Calculated properties

InGaAl2Sb2As2 in Cm by DFT (r2SCAN) => formation energy from the elements -0.05 eV atom⁻¹
Al2GaB2P5 in Cm by DFT (LDA) (remark: doubtful: the gap is so narrow that the bands may be inverted) => reciprocal of the direction-averaged inverse hole effective mass 0.417 m_0
Ba2Pb3SnS6 in C2 by DFT (r2SCAN) (remark: doubtful: the cell and its end members may not have kept one structure) => E_mix (ref. Ba5SnS6 and Pb5SnS6, both C2/m) -3.074 meV/atom
Ca5MgSe6 in Cm by r²SCAN+rVV10 (remark: doubtful: it includes the strain energy of another functional's geometry) => formation energy from the elements -1.88 eV atom⁻¹
Ti2Au2C in R-3m by DFT (PBEsol) => formation energy from the elements -0.61 eV atom⁻¹
Nb8Te3S in I4mm by r²SCAN+D3(BJ) => crystal density 7.708 g/cm³, mean nearest-neighbour distance 2.748 angstrom, a 4.837 angstrom, c lattice constant 21.33 angstrom, mean interatomic distance between tellurium and its 5 nearest neighbouring atoms 2.892 angstrom, mean interatomic distance between sulfur and its 5 nearest neighbouring atoms 2.565 angstrom
Sr3NF3 in Pm-3m by DFT (LDA) (remark: doubtful) => average high-frequency dielectric constant 3.844, mean long-wavelength refractive index 1.960
Ta2VMo in Fm-3m by DFT (PBEsol) => electronic DOS in a window of about ±0.2 eV centered on the Fermi energy 1.244 states/eV per atom, Fermi velocity averaged over the Fermi surface 5.030 10⁵ m/s
MgCdAs4 in P2221, 2 + 2 superlattice by PET-OMat-S (machine-learned potential) => Tr(κL)/3 at 300 K 1.869 W/(m K), average κL at 300 K (isotopically pure) 1.879 W/(m K)
2H-tungsten disulphide in P63/mmc by rev-vdW-DF2 (remark: doubtful: two programs disagree under rev-vdW-DF2) => average κL at 300 K (isotopically pure) 162.4 W/(m K)
LaInTe2 in R3m, +2% uniaxial strain along [11-20] by SCAN0 => computed Eg^dir 2.817 eV
Au4Ag3 in I4/mmm by DFT (PBEsol) (remark: without LO-TO splitting) => highest phonon wavenumber at q = 0 (without LO–TO splitting) 168 cm^-1
FeIr4Ge3 in P4/mmm by PET-OMat-S (machine-learned potential) (remark: without LO-TO splitting) => highest phonon wavenumber at q = 0 (without LO–TO splitting) 221 cm^-1
Y6WO12 in R-3, -1.5% biaxial strain in the (11-20) plane by HISS+SOC => computed Eg^dir 5.156 eV
Ba2CdWO6 in I4/m, P = 6 GPa by N12-SX => V/N 14.2 Å3/atom
YLuV2O8 in I-4 by DFT (PBEsol) => crystal density 5.992 g/cm³, mean nearest-neighbour distance 1.822 angstrom, a 4.979 angstrom, c lattice constant 11.04 angstrom, Y-site bond length averaged over the 8 nearest neighbours 2.342 angstrom